Formula, Space group, System, Theory, Remark, per-atom excess energy E_exc vs. bulk (0 K) [eV atom⁻¹], Excess energy per unit nominal surface area at 0 K [J/m^2]
TiAl (titanium monoaluminide), P4/mmm, "free-standing [001] nanowire (d = 1.27 nm), indices of the four-atom cell, 32 atoms per repeat, Al₁₆Ti₁₆", r²SCAN, "not checked against measurements; magnetic here, unlike the bulk, perhaps spuriously", 0.631, 2.00